Calculations on non-polar orthorhombic (Pbcn) Hf0.75Zr0.25O2 with La on 6.25% of the cation sites and compensating vacancies on 1.56% of the O sites (stress-free, one quasi-random Hf23Zr7La2O63 cell) with r²SCAN+rVV10 yield an effective coordination number of oxygen of 2.8 and an average bond length of O of 2.090 Å.
Calculations on antipolar orthorhombic (Pbca) Hf0.5Zr0.5O2 with Sn on 6.25% of the cation sites (clamped to the polar phase's (111) plane at -2% biaxial strain, in its own lowest orientation, one quasi-random Hf15Zr15Sn2O64 cell) with r²SCAN+rVV10 yield an effective coordination number of oxygen of 3.4 and an average bond length of O of 2.126 Å.